At the LAK on r²SCAN geometries level, a Zn atom (bonded to 4 O; 3.90 Å from the defect) at an O vacancy (charge 0; the missing O was bonded to 3 In and 1 Ga; nearest metals Ga at 1.6 Å, In at 1.9 Å, In at 2.4 Å, In at 2.4 Å and Ga at 3.5 Å) in amorphous 2:1:2 indium-gallium-zinc oxide (remark: such values missed their lab check; a learned potential made the glass) shows a ⁶⁷Zn quadrupolar coupling constant C_Q of -27.9 MHz.